Calculated properties

Crystal  Space group  Case  Functional  Result
Y2NiZn  P4/mmm  -  AM05  density of states N(E) averaged over approximately E_F ± 0.2 eV 0.609 states/eV per atom; mean Fermi velocity ⟨v_F⟩ 4.302 10⁵ m/s
RuCoNiSi6  Imm2  at 3 GPa  r²SCAN+rVV10  density of states N(E) averaged over approximately E_F ± 0.2 eV 0.304 states/eV per atom
In2Te  Cmcm  at 4 GPa  r²SCAN+D3(BJ)  density of states N(E) averaged over approximately E_F ± 0.2 eV 0.337 states/eV per atom
La4ScSbSe2  P2/m  on the lattice of La4BiSbSe2  DFT (LDA)  density of states N(E) averaged over approximately E_F ± 0.2 eV 1.212 states/eV per atom
RuRhCo6  Pmm2  -  BEEF-vdW  density of states N(E) averaged over approximately E_F ± 0.2 eV 1.146 states/eV per atom; spin polarisation in the vicinity of the Fermi level -12.99 %; largest on-site spin moment 1.666 μ_B
Nb3W4Mo  P4/mmm  -  TPSS  density of states N(E) averaged over approximately E_F ± 0.2 eV 0.483 states/eV per atom
LaCo2B2  I4/mmm  -  DFT-PBEsol  density of states N(E) averaged over approximately E_F ± 0.2 eV 0.437 states/eV per atom
Pt5Si  P-62m  -  DFT-HSE06  density of states N(E) averaged over approximately E_F ± 0.2 eV 0.540 states/eV per atom